Simulation summary

Crystal & Symmetry & Theory & Remark & Result & measured \\
\hline
CH5MnO4P & No. 62 & r2SCAN+rVV10 & has imaginary modes & most negative phonon frequency -41 cm-1; phonon cut-off frequency ν_max 3640 cm-1; frequency of the highest longitudinal optical (LO) mode at the Γ point 3640 cm-1 & - \\
SrF4 & No. 12 & r2SCAN & has imaginary modes & most negative phonon frequency -20 cm-1; phonon cut-off frequency ν_max 636 cm-1 & - \\
ideal beta-cristobalite SiO2 & - & r2SCAN & has imaginary modes & most negative phonon frequency -88 cm-1; phonon cut-off frequency ν_max 1291 cm-1; frequency of the highest longitudinal optical (LO) mode at the Γ point 1291 cm-1 & - \\
cubic ZrO2 & No. 225 & r2SCAN & has imaginary modes & most negative phonon frequency -217 cm-1; phonon cut-off frequency ν_max 691 cm-1; frequency of the highest longitudinal optical (LO) mode at the Γ point 665 cm-1 & zone-centre LO phonon 680 cm⁻¹ (fluorite) \\
FeMn5Ge3 & No. 193 & r2SCAN & has imaginary modes & most negative phonon frequency -40 cm-1; phonon cut-off frequency ν_max 298 cm-1 & - \\
PaRbS3 & No. 221 & r2SCAN+rVV10 & has imaginary modes & most negative phonon frequency -30 cm-1; phonon cut-off frequency ν_max 443 cm-1; frequency of the highest longitudinal optical (LO) mode at the Γ point 415 cm-1 & - \\
HfCoCuS4 & No. 74 & r2SCAN & has imaginary modes & most negative phonon frequency -27 cm-1; phonon cut-off frequency ν_max 413 cm-1 & - \\
V & No. 51 & r2SCAN & has imaginary modes & most negative phonon frequency -72 cm-1; phonon cut-off frequency ν_max 333 cm-1 & - \\
InAlCl4 & Pnma & r2SCAN+rVV10 & has imaginary modes & most negative phonon frequency -14 cm-1; phonon cut-off frequency ν_max 525 cm-1; frequency of the highest longitudinal optical (LO) mode at the Γ point 525 cm-1 & - \\
Bi4GeS7 & No. 8 & r2SCAN+rVV10 & has imaginary modes & most negative phonon frequency -49 cm-1; phonon cut-off frequency ν_max 295 cm-1; frequency of the highest longitudinal optical (LO) mode at the Γ point 294 cm-1 & - \\
Pb2CoWO6 & C2/m & r2SCAN+U & has imaginary modes & most negative phonon frequency -38 cm-1; phonon cut-off frequency ν_max 813 cm-1 & - \\
Pd2SrF6 & No. 12 & r2SCAN+rVV10 & has imaginary modes & most negative phonon frequency -34 cm-1; phonon cut-off frequency ν_max 606 cm-1; frequency of the highest longitudinal optical (LO) mode at the Γ point 606 cm-1 & - \\
N2H9InP2O8 & No. 43 & r2SCAN & has imaginary modes & most negative phonon frequency -486 cm-1; phonon cut-off frequency ν_max 3374 cm-1; frequency of the highest longitudinal optical (LO) mode at the Γ point 3374 cm-1 & - \\
SrNiF5 & C2/c & r2SCAN+U & has imaginary modes & most negative phonon frequency -23 cm-1; phonon cut-off frequency ν_max 709 cm-1; frequency of the highest longitudinal optical (LO) mode at the Γ point 709 cm-1 & - \\
InPt4La & No. 216 & r2SCAN & has imaginary modes & most negative phonon frequency -11 cm-1; phonon cut-off frequency ν_max 218 cm-1 & - \\
Rb3Sb2Br9 & No. 164 & r2SCAN+rVV10 & has imaginary modes & most negative phonon frequency -29 cm-1; phonon cut-off frequency ν_max 216 cm-1 & - \\